DFT results

We ran HSE06, with r2SCAN's spin-orbit correction on Al2Se2S (Imm2) and found that its theoretical photodiode band gap is 3.26 eV. When Ba2OTe (P4/nmm) is calculated with HSE06, with r2SCAN's spin-orbit correction, the theoretical photodiode band gap is 2.46 eV. We ran HSE06, with r2SCAN's spin-orbit correction on Ba3Al2P4 (C2/c) (wavelength: 355, thickness: 2000, diameter: 50, bias: 3, gap: HSE06, bands: semilocal) and found that its theoretical photodiode band gap is 1.78 eV. When Ag2InGaO4 (R-3m) (wavelength: 355, thickness: 2000, diameter: 80, bias: 5, gap: HSE06, bands: semilocal) is calculated with HSE06, with r2SCAN's spin-orbit correction, the theoretical photodiode band gap is 1.71 eV. We ran HSE06, with r2SCAN's spin-orbit correction on GeS2 (I-42d) and found that its theoretical photodiode band gap is 3.70 eV. When m-HfO2 is calculated with HSE06, with r2SCAN's spin-orbit correction, the theoretical photodiode band gap is 5.68 eV. We ran HSE06, with r2SCAN's spin-orbit correction on Ge2WO5 (P2_1/c) (wavelength: 248, thickness: 2000, diameter: 50, bias: 3, gap: HSE06, bands: semilocal) and found that its theoretical photodiode band gap is 3.32 eV. We ran HSE06, with r2SCAN's spin-orbit correction on Bi2O3 (P-421c) and found that its theoretical photodiode band gap is 2.51 eV. We ran HSE06, with r2SCAN's spin-orbit correction on ZnHfN2 (P3m1) and found that its theoretical photodiode band gap is 3.31 eV. We ran HSE06, with r2SCAN's spin-orbit correction on Ba3V2O8 (R-3m) and found that its theoretical photodiode band gap is 5.37 eV. We ran HSE06, with r2SCAN's spin-orbit correction on alpha-Hf2O(PO4)2 (C2/m) and found that its theoretical photodiode band gap is 6.75 eV. We ran HSE06, with r2SCAN's spin-orbit correction on beta-NaFeO2-type ZnGeN2 (wavelength: 355, thickness: 2000, diameter: 50, bias: 3, gap: HSE06, bands: semilocal, electron mobility: 390) (remark: with an input set by hand) and found that its theoretical photodiode band gap is 3.28 eV.